DFT results

According to r2SCAN on HSE06 geometries, an aluminum–boron defect pair (Al_Si–B_C) in 3C-SiC (space group F-43m, no. 216) (3C polytype, charge -1, spin 1/2, about C3v symmetry, nucleus: B with 3 Si at 1.91 Å and 1 Al at 2.13 Å, part of the defect and with the most spin) has an e²qQ/h for ¹¹B of 2.26 MHz and an atomic spin population (Voronoi partitioning) of 0.469 electrons.

At the r2SCAN+rVV10 level, HfO2:Al,H (P21/c monoclinic) with 6.25% cation-site Al and 3.12% anion-site H (fully relaxed, single Hf30Al2O62H2 SQS) shows an average dynamical charge of Al, Born (transverse) of 3.37 e, an average dynamical charge of Hf, Born (transverse) of 5.08 e, an average dynamical charge of O, Born (transverse) of -2.54 e and an average dynamical charge of H, Born (transverse) of -0.87 e.

According to r²SCAN, a Zn atom (bonded to 5 O; 2.93 Å from the defect) at interstitial H (charge +1; as a hydroxyl; nearest metals Zn at 2.4 Å, Ga at 2.7 Å, Zn at 2.8 Å, Ga at 2.8 Å and Zn at 2.9 Å) in a-InGaZnO4 at a low density of 5.53 g/cm³ (remark: not checked against measurements; a learned potential made the glass; without the cell's charged background, about 0.2 eV higher per unit of positive charge; with the core hole its sign may differ) has an initial-state Zn 1s core-level binding energy shift relative to the Zn average in the defect-free film of 0.26 eV and an initial-state zinc 1s core-electron binding energy minus that of the same atom without the defect of 0.20 eV.

According to r2SCAN+rVV10, SiH2Cl2 adsorbed on bare Cu(110) (coverage 0.93 per nm², intact) (remark: at best metastable, as a reacted form is lower in r2SCAN+rVV10) has a shortest interfacial Si-Cu bond, adsorbate Si to substrate Cu of 2.40 Å, a shortest interfacial Cl-Cu bond, adsorbate Cl to substrate Cu of 2.37 Å, a shortest interfacial H-Cu bond, adsorbate H to substrate Cu of 1.63 Å, a largest change in d(Si–H) from the free to the adsorbed molecule of 0.193 Å and a largest change in d(Si–Cl) from the free to the adsorbed molecule of 0.182 Å.

At the harmonic transition-state theory on rev-vdW-DF2 level, SiH2I2(a) → SiHI2(a) + H(a) on Si-terminated NbSi2(10-12) predosed to a coverage of 16.3 F atoms/nm² (in-plane cell area 1.53 nm²) (remark: this method missed its lab check on clean surfaces' barriers; the layer has a lower arrangement that the search missed; the surface itself rearranges; the layer rearranges into a higher form than its reference, and a lower one may exist; may include a further rebuilding of the surface; only an estimate, as no saddle converged) shows a log10 of the reactive sticking coefficient at 300 °C, neglecting site blocking by the layer of -19.4.

At the harmonic transition-state theory on RPBE//rev-vdW-DF2 level, the elementary step Al(CH3)Cl2* → Al(CH3)Cl* + Cl* over Al/Co-terminated CoAl(110) with 13.2 Al adatoms per nm² (in-plane cell area 0.91 nm²) (remark: a bond is so stretched that an adsorbate may be little more than its pieces; the saddle has no imaginary mode on a rigid slab; may be too fast, as any rise to the separated fragments isn't counted; a reactant or product has no intact minimum; further bonds break past the saddle) shows a log10(k1/s⁻¹), forward step, T = 200 °C of 10.9, a log10(k1/s⁻¹), forward step, T = 300 °C of 11.2 and a log10(k1/s⁻¹), forward step, T = 400 °C of 11.3.

According to r²SCAN, P at the coincidence interface of Cu(111) with N-terminated wurtzite AlN(000-1) (substituting for Cu 0.9 Å from the interface plane, one solute atom per 0.72 nm², matched at 13:9 surface cells, rotated by 13.9°, AlN strained by -2.2% and -2.2%) (remark: not checked against measurements; an idealized interface, with no sites tried inside the AlN; the cell's two interfaces act on each other across the thin layer) has an E_seg relative to a substitutional site in bulk Cu (negative if bound) of -0.44 eV.

According to r2SCAN ΔSCF, a lanthanum–vacancy defect pair (La_Hf–v_O) in monoclinic HfO2 (space group P21/c, no. 14) (charge -1, on the O site with 3 Hf at 2.04 to 2.14 Å, atom: Hf with 6 O at 2.03 to 2.28 Å, 2.2 Å from the defect) (remark: such values missed their lab check, which had only other elements; the frozen core may make Hf's shifts 10 to 20% too large) has a Hf 4f core-electron binding energy shift (ΔCEBE) relative to the pristine lattice of -1.18 eV, an initial-state contribution to the Hf 4f core-level shift relative to the perfect crystal of -0.69 eV and a screening contribution to the Hf 4f binding-energy shift with respect to the pristine crystal of -0.49 eV.